crystal	symmetry	case	method	remark	heat of formation [eV atom⁻¹]
monoclinic ordered SnS1.25Se0.75	Cm	Cm site ordering, fraction of unlike pairs = 46%	DFT (LDA)	doubtful: it includes the strain energy of another functional's geometry	-0.44
cubic TaRu2	Fd-3m	-	DFT-PBE	-	-0.06